DFT results

Compound  Case  Theory  Remark  Result
V_O + 2H defect close to the interface of SiO2 on the polar faces of GaN  depth 1.4 Å in a-SiO2 from interface 2 with the N face (000-1) of GaN  TASK  one site in one model; a metastable level in HSE06; the passivant doesn't stay bonded at the defect; the defect moves or rebonds away from this site; a nearby site is lower; a lower state of another sort isn't counted; includes a wider rearrangement of the stack; the same calculation in HSE06 missed its lab check  E(+4/+3) − EV, with EV of GaN 0.82 eV
Ga vacancy near the GaN(0001)/Al2SiO5 interface  6.1 Å inside GaN from its Ga-polar (0001) interface with Al2SiO5 (interface 1), bonded to 4 N  TASK  one site in one model; the defect moves or rebonds away from this site; not converged with the cell's size; the same calculation in HSE06 missed its lab check  E(+3/0) − EV, with EV of GaN 0.17 eV